At the DFT (PBEsol) level, orthorhombic B2C4Y (space group Ibam) shows a bulk modulus B of 174 GPa.

According to DFT (r2SCAN), tetragonal In3SnTe4Zr4 (space group P-42m) has a bulk modulus B of 87 GPa.

According to DFT (r2SCAN), trigonal CsNb2O8Rb2Y (space group P-3m1) has a bulk modulus B of 44 GPa.

At the DFT (PBEsol) level, tetragonal Au3Ca4Pb (space group P4/mmm) shows a bulk modulus B of 52 GPa.